First-principles data

Formula, Space group, System, Functional, Remark, γ_surf [J m⁻²]
(010) KSr2RuO5 surface, Immm, film 9.1 angstroms in thickness, SevenNet-l3i5 (machine-learned potential), not the ground state, 0.87